compound & symmetry & case & theory & remark & result \\
\hline
Mg segregant at the Ta-terminated Cu(111)/WC-type TaN(0001) coincidence interface & - & area per solute 0.66 nm², supercell with 4:3 surface cells, rotation angle 30°, in-plane strains in TaN of -0.6% and -0.6% & DFT (r2SCAN) & this method missed its lab check; an idealized interface, with no sites tried inside the TaN; the host has moments that may be an artifact; the conductor would break within itself first & change in Griffith work of interfacial separation per solute atom (Rice-Wang, negative if embrittling), solute on the TaN fracture surface -0.70 eV; ΔW$_{sep}$/A, solute on the TaN fracture surface -0.17 J/m^2 \\
polar orthorhombic (Pca21) Hf$_{0.5}$Zr$_{0.5}$O$_{2}$ with Y on 6.25% of the cation sites and compensating vacancies on 1.56% of the O sites & - & (111) film, +1% biaxial strain, Hf$_{15}$Zr$_{15}$Y$_{2}$O$_{63}$ SQS cell, single domain, axis 1 = long axis, axis 3 ∥ P (fluorite reference) & DFT (LDA) & not checked against measurements & e33 -1.29 C/m²; e31 -1.03 C/m²; e32 -1.43 C/m²; e15 -0.12 C/m²; e24 0.75 C/m² \\
[TiO(C$_{2}$F$_{3}$O$_{2}$)(OH)(H$_{2}$O)$_{3}$] dissolved in water & - & distorted octahedral, singlet, ligand bound by 1 carboxyl O; ligand, in any protonation state: trifluoroacetate & B3LYP-D4/C-PCM with no outer waters & - & length of the O–H bond to the most positive H atom 0.972 angstrom; zero-point energy correction 309.8 kJ mol⁻¹; Ti coordination number 6 \\
gas-phase dissociative electron attachment e⁻ + GaH2Et → GaH2⁻ + C2H5 & - & - & PBE0-D3(BJ)//ωB97X-D3(BJ) & not checked against measurements & thermodynamic energy threshold E$_{thr}$ at 0 K 1.77 eV \\
gaseous RhOI2 & - & name: diiodooxorhodium & ωB97X-D3(BJ) & - & Rh–O distance 1.629 angstrom; r(Rh-I) (center to ligand) 2.480 angstrom; ∠I–Rh–I 113 degrees; iodine–rhodium–oxygen angle 124 degrees \\
gas-phase reaction SiMe4 + H2O → SiMe3(OH) + CH4 & - & - & transition-state theory on ωB97M(2)//PBE0-D3(BJ) & not checked against measurements; the barrier from the reactants' complex may be much higher & log10(k′/s⁻¹), with k′ the pseudo-first-order rate constant at 100 Pa co-reactant and 200 °C -19.8; log10(k′/s⁻¹), with k′ the pseudo-first-order rate constant at 100 Pa co-reactant and 300 °C -15.8; log10(k′/s⁻¹), with k′ the pseudo-first-order rate constant at 100 Pa co-reactant and 400 °C -13.0 \\
Mo(110) (clean surface) & - & MoO2Cl2 adsorbed on a full inhibitor layer of butyl(dimethylamino)dimethylsilane (bound by SiMe2(nBu)(NMe2) → SiC8H20N* + ½ H2; 2.0 per nm²), 10 Pa gas pressure, 1.54 nm² cell & transition-state theory on optB88-vdW//r²SCAN+rVV10 & not checked against measurements; the adsorbed precursor is ionized, so this holds only at about one per cell; with estimated vibrations & log10 θ$_{eq}$ of the intact molecule at 400 °C, neglecting reactions -4.3 \\
gas-phase DEA pathway of CF$_{3}$CH$_{2}$OCF$_{2}$CHF$_{2}$ with CHF$_{2}$CF$_{2}$OCH$_{2}$⁻ as the ionic fragment and CF$_{3}$ as the neutral fragment & - & parent molecule: 1,1,2,2-tetrafluoroethyl 2,2,2-trifluoroethyl ether & B2GP-PLYP-D3(BJ)//ωB97X-D3(BJ) & not checked against measurements & thermodynamic energy threshold E$_{thr}$ at 0 K 2.96 eV \\
NaGe6As6 & C2/m & r2SCAN structure, axes b < c < a & r²SCAN + spin-orbit coupling + Boltzmann transport with a constant mean free path & the same calculation in r2SCAN missed its lab check; a component's sign depends on the scattering that is assumed; so anisotropic that a polycrystal's value can lie far from the mean & ordinary Hall effect (OHE) coefficient averaged over orientations at 295 K (weak field, negative for electrons) -10.7 ×10⁻¹⁰ m³/C \\
the gas-phase reaction WOCl4 → WCl4 + O & - & - & ωB97M(2)//PBE0-D3(BJ) & not checked against measurements & bond dissociation enthalpy (BDE) at 298 K 608.0 kJ mol⁻¹ \\
dissociative attachment (e + IBr → I + Br⁻, gas phase) & - & - & r²SCAN-D4//ωB97X-D3(BJ) & not checked against measurements & thermodynamic energy threshold E$_{thr}$ at 0 K -1.54 eV \\
monoclinic P21/c HfO$_{2}$ with 6.25% cation-site Sc doping and 1.56% of O sites vacant for charge compensation & - & on a (001) polar-phase template at 0% epitaxial strain, in its own energetically favored orientation, one Hf$_{30}$Sc$_{2}$O$_{63}$ quasirandom configuration & r²SCAN+rVV10 & - & average AIM (Bader) charge of Sc 2.11 e; average AIM (Bader) charge of Hf 2.72 e; average AIM (Bader) charge of O -1.36 e \\
gaseous Mo(NtBu)(NH2)2 & - & name: diamido(tert-butylimido)molybdenum & PBE0-D3(BJ)//ωB97X-D3(BJ) & a ground state's spin is unsure & relative electronic energy of the triplet (singlet = 0) -0.17 eV \\
yttrium-substituted ZrO$_{2}$ in the ferroelectric o-phase (Pca21) with a cation doping level of 6.25%, a compensating vacancy concentration of 1.56% of O sites and sequential dopant filling of adjacent (001) cation layers & - & no applied stress, Zr$_{30}$Y$_{2}$O$_{63}$ supercell, polarization reversed uniformly by way of the tetragonal phase & DFT (LDA) & - & spontaneous polarization P$_{s}$ (half the switched charge along c) 46.7 μC cm⁻² \\
VSi$_{2}$ & No. 180 & O atoms randomly occupying interstitial sites, N$_{defects}$/N$_{sites}$ = 3.2/100 & DFT-PBEsol & the interstitials may not be on their most stable site & electronic density of states at the Fermi energy, N(E$_{F}$) 0.57 states/(eV atom) \\
(101)-oriented α-cristobalite SiO$_{2}$ with a single-silanol surface concentration of 4.9 × 10¹⁴ cm⁻² & - & F atom (bonded to Ta; F-Ta 1.84 Å) of intact adsorbed TaF5, adsorbate coverage of 0.61 per nm² & PBEsol ΔSCF on r²SCAN+rVV10 geometries & not checked against measurements & shift in fluorine 1s binding energy from that of fluorine bonded to tantalum at a distance of 1.84 Å in TaF$_{5}$ vapour -1.19 eV \\
initially bare Pt(111), after adsorbing 5.0 O per nm² & - & 0.80 nm² cell & RPBE//r²SCAN+rVV10 & r2SCAN+rVV10 missed its lab check on level shifts; r2SCAN+rVV10's magnetism here may be an artefact & work function Φ 5.69 eV; change in work function from the unmodified surface 0.19 eV \\
gaseous TeCl(NHMe)⁻ & - & doublet, anion of: chloro(methylamido)tellurium & ωB97X-D3(BJ) & - & Te partial atomic charge (Hirshfeld) -0.11 e; Cl partial atomic charge (Hirshfeld) -0.64 e; Hirshfeld charge on the methylamido ligand -0.25 e; unpaired spin population on tellurium from Hirshfeld analysis 0.73; unpaired spin population on chlorine from Hirshfeld analysis 0.07; Hirshfeld spin population on the methylamido ligand 0.20 \\
aqueous cleavage of the Si-O bond of Si(CH2Cl)(OH)2-OSiH3 (a cluster model of a low-k film or a silane's monolayer) by F⁻ & - & extra explicit waters: 3, etchant: 1 M, mechanism: associative & r²SCAN-D4/SMD//B3LYP-D4 & this method missed its lab check; the change with temperature is unreliable & log10(k$_{Eyring}$/s⁻¹) per bond at 80 °C with 1 mol/L etchant 3.3 \\
c-Si & - & substitutional Ag atom, charge -1, spin 1, about C3v symmetry, nucleus: Si with 4 Si at 2.36 Å, 7.69 Å from the atom with the most spin, mean of 6 alike & hybrid DFT (HSE06) & the ground state is unsure & Voronoi spin population of the atom 0.014 electrons; s contribution to the site's PAW-sphere spin magnetisation 0.001 electrons; p-projected spin magnetization within the atom's PAW sphere 0.006 electrons \\
Mo$_{3}$Al & No. 223 & Cl interstitial defect, HCl and H$_{2}$ partial pressures of 1 bar each, compound formation neglected & PBEsol on rescaled r²SCAN geometries & not checked against measurements & base-10 logarithm of the solid solubility of chlorine at 100 °C in atoms per matrix atom -99.2; base-10 logarithm of the solid solubility of chlorine at 400 °C in atoms per matrix atom -57.4; base-10 logarithm of the solid solubility of chlorine at 800 °C in atoms per matrix atom -37.9 \\
gaseous TiOBr & - & name: bromooxotitanium & binary-encounter-Bethe (BEB) theory on Hartree-Fock orbitals with an ωB97M-V threshold & not checked against measurements; its ionization threshold is unsure; Hartree-Fock's electronic state may differ from DFT's & Maxwellian electron-impact ionization rate coefficient at T$_{e}$ = 2 eV 3.4e-16 m³/s; Maxwellian electron-impact ionization rate coefficient at T$_{e}$ = 3 eV 2.6e-15 m³/s; Maxwellian electron-impact ionization rate coefficient at T$_{e}$ = 5 eV 1.5e-14 m³/s; Maxwellian electron-impact ionization rate coefficient at T$_{e}$ = 10 eV 7.2e-14 m³/s \\
Pca2₁ Hf$_{0.25}$Zr$_{0.75}$O$_{2}$ with 3.12% Ge on the cation sites & - & zero stress, single Zr$_{24}$Hf$_{7}$GeO$_{64}$ SQS, single domain, axis 1 ∥ long axis, axis 3 ∥ P (fluorite reference) & r²SCAN+rVV10 & not checked against measurements & elastic modulus C11 353 GPa; elastic modulus C22 388 GPa; elastic modulus C33 384 GPa; elastic modulus C23 129 GPa; elastic modulus C13 106 GPa; elastic modulus C12 135 GPa \\
HF on clean NiO(100) & - & coverage 0.73 per nm², reacted: split into F (on Ni) and H (on O), 1 F-H bond opened & HSE06-D3//r²SCAN+rVV10 & not checked against measurements; no Hubbard U; other products may be lower & reaction energy for chemisorption from the gas, with reaction at the surface (negative = exothermic) -0.66 eV \\
amorphous In-Ga oxide (In:Ga = 1:2) & - & In atom (neighbours O at 2.05, 2.11, 2.13, 2.13, 2.16 and 2.39 Å; nearest metal Ga at 3.10 Å; 4.7 Å from the defect) at an O vacancy holding one H (charge 0; as H on metal; the missing O was bonded to 2 In and 1 Ga; nearest metals Ga at 1.8 Å, In at 2.2 Å, In at 2.3 Å, Ga at 3.0 Å and Ga at 3.4 Å) & HSE06 on r²SCAN geometries & a learned potential made the glass; this form is never the stable one in HSE06 & atomic s spin population ρ$_{s}$ in the PAW sphere 0.002 electrons; p-projected spin density integrated over the atomic PAW sphere 0.001 electrons; d-orbital spin population in the atom's PAW sphere 0.001 electrons \\
one Hf atom on free-standing monolayer 1H-MoS2 with a 21.8° tilt boundary of pentagons and heptagons, with S-S bonds & - & where it lands, in a periodic sheet of 120 atoms & r²SCAN+rVV10 & the cell has a second, opposite boundary & HOMO level, with the atom-side vacuum level as zero -5.51 eV; LUMO energy relative to the vacuum level on the atom's side -5.45 eV \\
W(110) (clean surface) & - & reaction [S]* + HfCp(NMe2)3 → NMe2* + [S]Hf(C5H5)(NMe2)2* (HfCp(NMe2)3 = (cyclopentadienyl)tris(dimethylamido)hafnium) at a full inhibitor layer of butanethiol (bound by BuSH → C4H9* + S* + ½ H2; 2.7 per nm²), 10 Pa gas pressure, 1.48 nm² cell & transition-state theory on r²SCAN+rVV10 & not checked against measurements; from a constrained structure, not a true saddle; with estimated vibrations & log₁₀ of the Arrhenius prefactor for the surface reaction starting from the adsorbed state, in s⁻¹, at 250 °C 8.2; log10 k$_{fwd}$ (k$_{fwd}$ in s⁻¹, adsorbed reactant) at 250 °C -12.2 \\
aqueous [La(C3H2O4)(H2O)8]⁺ & - & capped square antiprismatic, singlet, ligand bound by 1 carboxyl O; ligand, in any protonation state: malonate & B3LYP-D4/C-PCM with no outer waters & - & La–O(carboxyl) distance 2.571 angstrom; length of the shortest La–OH₂ bond 2.639 angstrom; largest La–O$_{w}$ bond distance 2.682 angstrom \\
Al_3 cluster on the clean InP(110) surface & - & lowest-lying isomer found, unreacted with the support & rev-vdW-DF2 & the same calculation in r2SCAN+rVV10 missed its lab check; may include a change of the surface itself; the flat form isn't level & average adatom–adatom binding energy per atom of the cluster, isolated-adatom reference (positive = attractive) 0.31 eV; E_(N−1) + E$_{1}$ − E$_{N}$ (adsorbed clusters and isolated adatom) 0.73 eV; E$_{f}$/atom, referenced to the bulk metal 0.59 eV; per-atom atomisation energy of the adsorbed cluster into gas-phase atoms, leaving the clean slab 2.76 eV \\
hydroxylated (0001) surface of wurtzite ZnO with 5.6 bridging OH groups per nm² & - & surface Zn atom (bonded to 3 O; 1.5 Å below the adsorbate-free surface's top heavy atom) beside reacted AlMe2Cl (split into C2H6Al (on O) and Cl (on Zn)), adsorbate coverage of 0.92 per nm² & PBEsol ΔSCF on r²SCAN+rVV10 geometries & its lab check passed, but had no case like this; the slab has an unscreened polarization field; the slab's own field lowers the top's lines by roughly 0.2 eV against the substrate's; other products may be lower & binding energy offset of the zinc 2p3/2 photoemission peak from the substrate's own peak 0.67 eV \\
amorphous In-Zn-O with In:Zn = 1:3 & - & Zn atom (bonded to 5 O at 1.91 to 2.40 Å), pristine, quenched model 4 & DFT (r2SCAN) & such values missed their lab check; a learned potential made the glass & ⁶⁷Zn quadrupolar coupling constant C_Q -23.6 MHz; quadrupolar asymmetry 0.52 \\
surface-bound AlCl₂I on aluminum-terminated Al₃Ta(110) & - & - & RPBE//rev-vdW-DF2 & the same calculation in rev-vdW-DF2 missed its lab check on binding energies & Gibbs adsorption energy within the harmonic approximation at 200 °C and 10 Pa -0.14 eV; Gibbs adsorption energy within the harmonic approximation at 300 °C and 10 Pa 0.13 eV; Gibbs adsorption energy within the harmonic approximation at 400 °C and 10 Pa 0.40 eV \\